Zr3Ti3Sn2Pb (space group P-62m) | PBEsol | V/N: 21 Å³ per atom